DFT results

Within ωB97X-D3(BJ), gaseous YCl2(NEt2)⁺ (doublet, cation of: dichloro(diethylamido)yttrium) is found to have a Hirshfeld charge on the Y atom of 0.84 e, a Hirshfeld charge on each Cl atom of -0.24 e, a Hirshfeld charge on the diethylamido ligand of 0.64 e, a Hirshfeld spin population on the Y atom of 0.03, a Hirshfeld spin population on each Cl atom of 0.01 and a Hirshfeld spin population on the diethylamido ligand of 0.95. Within ωB97X-D3(BJ), gaseous YCl2(NHtBu)⁺ (doublet, rearranged, cation of: (tert-butylamido)dichloroyttrium) is found to have a Hirshfeld charge on the Y atom of 0.90 e, a Hirshfeld charge on each Cl atom of -0.23 e, a Hirshfeld spin population on the Y atom of 0.03 and a Hirshfeld spin population on each Cl atom of 0.01.